First-principles data

formula, system, theory, remark, result
"TiO₂/ZrO₂ superlattice (anatase structure, (100) orientation)", "2 and 2 cation planes in turn, stress-free, space group P2/c, the ideal anatase cell's axes, single domain at 0 K and fixed strain", r²SCAN+rVV10 with PBEsol's Born charges and ε∞, this method missed its lab check, permittivity between fields of ±1 MV/cm (normal to the layers) 27.3; polarization induced by 1 MV/cm (normal to the layers) 2.33 μC/cm²; energy density stored at 1 MV/cm (normal to the layers) 1.16 J/cm³
"Sr₅Ti₄O₁₃ Ruddlesden–Popper phase, 2 Al_Ti + 1 V_O per 2 f.u.", "lowest arrangement found, stress-free, space group C2, the ideal Ruddlesden-Popper cell's axes a ≤ b, single domain at 0 K and fixed strain", DFT (LDA), the same calculation in r2SCAN+rVV10 missed its lab check, permittivity between fields of ±1 MV/cm (along b) 70.3; polarization induced by 1 MV/cm (along b) 6.13 μC/cm²; energy density stored at 1 MV/cm (along b) 2.87 J/cm³